{"compound": "Ga₂AuRh₄Fe", "space_group": "No. 123", "method": "PBEsol", "elastic stiffness constant C44 [GPa]": 111.0, "ν_H": 0.376, "longitudinal wave speed c_L in a polycrystal [km/s]": 4.943, "aggregate shear-wave velocity V_S [km/s]": 2.207, "Debye temperature Θ_D from the average sound velocity [K]": 308.8}
{"compound": "In₄AgTa₅", "space_group": "No. 123", "system": "under an applied pressure of 16 GPa", "method": "PET-OMAD-S (machine-learned potential)", "mean atomic volume [Å3/atom]": 16.9}